According to GGA-PBE, the (100) face of orthorhombic ScNbSi2 [Pmn21, #31] (5.5 Å film) has a surface energy of 1.74 J/m².
At the PET-OMat-S (machine-learned potential) level, the (100) face of monoclinic CoNiGeSi [P21, #4] (4.6 Å film) shows a surface energy of 1.08 J/m².